Simulation summary

According to r²SCAN, Mo substituting for V in VRuRhZn [F-43m] (1 in 8) has a substitution energy of 1.40 eV. According to r2SCAN+rVV10, a substitutional Pt impurity at the Ag site (Pt_Ag) (site 1 of 2) in Ag2HgGeTe4 [I-4] (1-in-8 replacement) has a substitution energy of 0.54 eV.